When an ordered Mg$_{0.75}$Zn$_{0.25}$S(11-20) slab (space group R-3m) (slab thickness = 3.6 Å) is calculated with PBEsol, the ionization potential is 6.33 eV.
When a neutral vacancy on the In sublattice (next to 1 P and 3 Sb) in Ga1 In2 P2 Sb1 (space group P3m1) (24-atom simulation cell) is calculated with PBEsol (remark: doubtful), the net spin moment of the cell is 0.998 μB.